Computed values

## AsIn6P5 (C222), -1.2% equibiaxial strain in (001)
r2SCAN results
electron band mass: 0.07 m0

## Ga3AlO6 (gallium aluminum oxide) (Cm), -3.6% [010] uniaxial strain
PBE results
maximum distance from Al to its first-shell neighbors: 1.824 Å
average transverse strain: 1.009 %